According to PBEsol, AsH2O10PZn4 [No. 1] has an energy of mixing from HZn2PO5 and HZn2AsO5 in the P-1 structure of 1.837 meV/atom.
At the SevenNet-0 (machine-learned potential) level, Na2NbO6Ta [No. 146] shows a volume of 12 Å³/atom.
According to PBE, the ordered PtGe0.5Si0.5 (100) surface [No. 31] (5.5 Å film) has a work function of 4.8 eV.
At the MACE-MPA-0 (machine-learned potential) level, BaLi2MgO8P2 [No. 147] shows a volume of 12 Å³/atom.
According to r²SCAN, Al incorporated on the Ga sublattice (Al_Ga) (site 1 of 3) in Cu4Ga3InO8 [No. 10] (1 in 6) has a calculated widest gap near the Fermi level of 1.141 eV and a calculated gap between filled and empty levels of 1.141 eV.
At the PBEsol level, the (10-10) surface of SrIn2 [P63/mmc] (8.7 Å film) shows a surface energy of 1.1 J/m2.
According to revPBE+D3(BJ), the AlAs3BIn (100) surface [No. 44] (3.8 Å film) has an ionization energy of 4.4 eV.
At the r²SCAN level, an ultrathin sheet of Br6Na2Re shows a net magnetic moment of 0.3 μB/atom.
At the LDA level, the Al2Ru (110) surface [No. 139] (13.4 Å film) shows a work function of 4.5 eV.
According to r²SCAN, AlB6Mg2 [No. 65] has a density of states within about 0.4 eV of the Fermi level of 0.142 states/eV per atom.
At the SCAN level, a neutral Zn-on-Hg antisite in HgZn3Se2Te2 [Pmm2] (32-atom cell, from the pure elements) (remark: doubtful: it includes the strain energy of another functional's geometry) shows a formation energy of -0.9 eV.
At the RPBE level, AgCo [No. 187] shows an elastic constant C11 of 195.2 GPa, an elastic constant C12 of 109.8 GPa, an elastic constant C13 of 58.37 GPa, an elastic constant C33 of 172.7 GPa, an elastic constant C44 of 31.13 GPa and a Poisson's ratio (Hill average) of 0.334.
At the PET-MAD-S 1.6+D3(BJ) (machine-learned potential) level, In2Al2As2SbP [Pm] shows a volume of 26 Å³/atom.
At the LDA level, the (10-10) surface of wurtzite MgS [P63mc] (13.9 Å film) shows an ionization energy of 6.5 eV.
According to SevenNet-0 (machine-learned potential), CNbV [No. 11] has a formation energy of -0.4 eV/atom.
At the PBEsol level, the (11-20) surface of BiSb [R3m] (11.1 Å film) shows a surface energy of 0.5 J/m2.